r2SCAN predicts that SrIr2Ga3 [Cmcm] has a field gradient Vzz (Ir) of -21.6 ×10²¹ V/m² and a field gradient's asymmetry (Ir) of 0.13. r2SCAN with HSE06 band edges gives interstitial Ti in TiSn2O4 [P42/mbc] a classical barrier to nonradiative capture (hole capture at charge +3) of 0.25 eV.